Calculated properties

orthorhombic BiSbSn$_2$O$_7$ (Imma)
functional: BLYP
remark: doubtful: it includes the strain energy of another functional's geometry
ΔH$_{mix}$ relative to Bi$_2$Sn$_2$O$_7$ (Fd$\bar{3}$m) and Sb$_2$Sn$_2$O$_7$ (Fd$\bar{3}$m): -0.922 meV atom⁻¹

rhombohedral BiSb$_3$Sn$_4$O$_{14}$ (R$\bar{3}$m)
functional: LAK
remark: doubtful: it includes the strain energy of another functional's geometry
ΔH$_{mix}$ relative to Bi$_2$Sn$_2$O$_7$ (Fd$\bar{3}$m) and Sb$_2$Sn$_2$O$_7$ (Fd$\bar{3}$m): -1.541 meV atom⁻¹